| Formula | Symmetry | Functional | Remark | Formation energy [eV/atom] |
|---|---|---|---|---|
| CaAg5In | I-4m2, tetragonal | PET-OMAD-S (machine-learned potential) | - | -0.20 |
| Ge2Sn3 | Imma, orthorhombic | PBEsol | - | 0.05 |
| CuAu-type CuGaS2 | - | r2SCAN | - | -0.72 |
| Ca2Pd3Ga | R-3m, rhombohedral | PBEsol | - | -0.79 |
| Ti2Al | Immm, orthorhombic | mBEEF | doubtful: it includes the strain energy of another functional's geometry | -0.30 |
| InAl4N2As3 | R3m | PBEsol | - | -0.27 |
| Sc2InGaN4 | P2/m | N12 | - | -0.71 |
| GaAlPN | P3m1, trigonal | r2SCAN | - | -0.49 |
| MgPd2O3 | Immm, orthorhombic | WC | doubtful: it includes the strain energy of another functional's geometry | -1.02 |
| AgAu2Cu9 | P-3m1, trigonal | optPBE-vdW | - | 0.00 |
| Ag3Sc2Au2Zn | P-4m2, tetragonal | SevenNet-l3i5 (machine-learned potential) | - | -0.42 |
| ZrMoSi | P-62m, hexagonal | OFR2 | doubtful: it includes the strain energy of another functional's geometry | -0.64 |
| InGaAl2N4 | Cm, monoclinic | WC | - | -1.02 |
| Li2YBiTe4 | P2/m, monoclinic | rMS-RPBEl | - | -0.94 |
| LaGaAl | C2/m | LDA | - | -0.59 |
| Sb4SeTe5 | C2/m, monoclinic | r2SCAN+D4 | - | -0.16 |